First-principles data

TiTa2Mo4 in No. 12 by r²SCAN → Mo-site bond length averaged over the 14 nearest neighbours 2.942 Å